First-principles data

[DFT-r2SCAN] B-doped NiGe(212)/Ge(001) interface (B on Ge site), areal density 1.55 × 10¹⁴ cm⁻² (remark: the Fermi level reaches a band edge; an idealized interface; this method failed its lab check): shift of the electron barrier (doped less clean) = 0.05 eV